{"compound": "bare Co(0001) surface", "system": "surface Co atom (bonded to 9 Co, and to Si of the adsorbate; level with the adsorbate-free surface's top heavy atom) beside reacted SiMe3(NHSiMe3) (split into C5H16NSi2 (on Co) and CH3 (on Co)), coverage 0.68 per nm²", "method": "RPBE ΔSCF on r²SCAN+rVV10 geometries", "remark": "its lab check passed, but had no case like this; its calibration, in a metal, may not carry over; other products may be lower; about the mean of a spin-split line", "Co 2p3/2 core-level binding energy relative to EF (calibrated against one experimental peak) [eV]": 778.26}